Computed values

crystal, space group, case, theory, net magnetization [Bohr magnetons per atom]
CrFrF₆, "R3̄m, no. 166", spins alternating (10-10) planes, DFT-PBEsol, 0.00